Within r²SCAN, WMnIr6 (100) (space group P4/mmm) (terminated by MnIr over 2 Ir) is found to have a work function of 4.34 eV.

Within r²SCAN, the (100) surface of Rh5Ge3 (space group Pbam) (ending in 2 Rh over Ge) is found to have a work function of 4.51 eV.

Within r²SCAN, Li2Y5In9 (space group P4/nmm) is found to have a formation energy of -0.58 eV/atom.

Pd3Tl2S2 (10-11) (space group R-3m) (terminated by S over Pd2Tl) was studied in r²SCAN, where its work function equals 5.37 eV.

Within r²SCAN, a dilute Cu impurity in Rh4Si5 (space group P2_1/m) (remark: it replaces Si) is found to have a heat of solution at saturation of 0.06 eV and a change of volume of -1.5 Å³ per solute atom.

Within HSE06, the P_C-S_C associate in cubic diamond (C) (remark: P_C–S_C(+3) may not be converged) is found to have a transition level above valence band (+3/+2) of 1.01 eV and a transition level below conduction band (+3/+2) of 4.30 eV.

Within HSE06, H_i in ZnTe (space group P6_3mc) is found to have a transition level above valence band (+1/-1) of 1.09 eV and a transition level below conduction band (+1/-1) of 1.23 eV.

CoF2 (110) (space group P4_2/mnm) (terminated by F over Co2F2, from the bulk band edges) was studied in HSE06, where its ionization potential equals 8.09 eV.

C_N in GaAl3N4 (space group Pm) (Wyck. 1a, frac. coords. 0.39 0 1.0) was studied in r2SCAN with HSE06 band edges, where its transition level above valence band (0/-1) equals 1.65 eV and its transition level below conduction band (0/-1) equals 3.28 eV.

Ni interstitial migration in tetragonal SrTiO3 (space group I4/mcm) (q=+2) was studied in r²SCAN (remark: At the highest saddle the closed shell isn't the lowest electronic state; If the spin changes on the way, to 2 unpaired electrons, the barrier in r2SCAN could be as low as 1.77 eV; If the spin changes on the way, to 2 unpaired electrons, the barrier in HSE06 could be as low as 1.78 eV), where its migration barrier (in all three dimensions) equals 2.73 eV.

Si_Al in dmitryivanovite (CaAl2O4) (reduced coordinates (0.23, 0.06, 0.37), position 4e) was studied in DD-RSH-CAM, where its transition level above valence band (+1/-1) equals 7.98 eV and its transition level below conduction band (+1/-1) equals 0.56 eV.

EuIrAl4Si2 (001) (space group P4/mmm) (terminated by a half layer of Eu over Si) was studied in r²SCAN, where its surface energy equals 1.08 J/m2.

Within r²SCAN, Mg2InPN4 (110) (space group Pmn2_1) (terminated by In over N, from the bulk band edges) is found to have an ionization potential of 4.41 eV.

Within r2SCAN with HSE06 band edges, V_Te in Ag2TeO3 (space group P2_1/c) (in equilibrium with the competing phases the host would decompose into) (remark: further charges may be stable) is found to have a formation energy with Fermi level at valence band top (charge +1) of 2.76 eV, a formation energy with Fermi level at valence band top (charge 0) of 3.45 eV, a formation energy with Fermi level at valence band top (charge -2) of 6.10 eV, a formation energy with Fermi level at valence band top (charge -3) of 7.79 eV and a formation energy with Fermi level at valence band top (charge -4) of 9.86 eV.

Neutral V_H in Na2B12H12 (space group P2_1/c) (4e (0.0, 0.05, 0.62), H-rich environment) was studied in r²SCAN, where its formation energy equals 2.12 eV.

Mn5Si2 (100) (space group P4_12_12) (terminated by Mn over Si) was studied in r²SCAN, where its surface energy equals 1.72 J/m2.

Dilute F_N in B1 HfN was studied in r²SCAN (remark: with a chemical potential of -3.23 eV for the replaced atom), where its heat of solution from its element equals -2.17 eV.

Within r²SCAN, Mg2SnSiP4 (101) (space group I-4) (terminated by a half layer of P over Mg, from the bulk band edges) is found to have an ionization potential of 5.31 eV.

Within HSE06, the Lu_Hf-Si_Hf associate in monoclinic HfO2 is found to have a net spin moment (charge 0) of 1 μB and a net spin moment (charge -1) of 0 μB.

Within r2SCAN+rVV10 with HSE06 band edges, O on S's site in 2H-SnS2 (space group P-3m1) is found to have a transition level above valence band (+1/0) of 0.05 eV and a transition level below conduction band (+1/0) of 2.27 eV.

Within r2SCAN with HSE06 band edges, N_S in Hg2CdZnS4 (space group I-42m) (at the allowed chemical potentials that minimize its formation energy) (remark: further charges may be stable) is found to have a formation energy with Fermi level at valence band top (charge +3) of 3.06 eV, a formation energy with Fermi level at valence band top (charge +2) of 3.35 eV, a formation energy with Fermi level at valence band top (charge +1) of 3.81 eV and a formation energy with Fermi level at valence band top (charge -1) of 4.66 eV.

Within r²SCAN, FeSi-type RuGe (111) (terminated by Ge over 3 Ru, from the bulk band edges) is found to have an electron affinity of 4.73 eV.

RbMg4Mn6O15 (310) (space group Im-3m) (terminated by O over 2 Mg (out of Mg2Mn2O2), O, Mn (out of Mn2O2) and 2 O) was studied in r²SCAN, where its work function equals 3.98 eV.

The (001) surface of ErB2C2 (space group P4/mbm) (ending in B2C2 over Er) was studied in r²SCAN, where its work function equals 5.53 eV.